{"formula": "clean TiN(100) surface", "case": "reaction Ru(tmm)(CO)3 → Ru(tmm)(CO)2* + CO* (Ru(tmm)(CO)3 = tricarbonyl(trimethylenemethane)ruthenium) at a full inhibitor layer of 1,2,4-triazole (bound by triazole → C2H2N3* + ½ H2; 5.6 per nm²), less one molecule per cell,, 1.78 nm² periodic slab, gas held at 10 Pa", "xc": "transition-state theory on r²SCAN+rVV10", "remark": "not checked against measurements; a higher saddle may lie on the way; an unconfirmed saddle; its electronic state is in doubt; with estimated vibrations", "log10(A / s⁻¹) for the reaction from the adsorbed state at 250 °C": 11.3, "base-10 logarithm of the unimolecular rate constant from the adsorbed state in s⁻¹ at 250 °C": -7.0}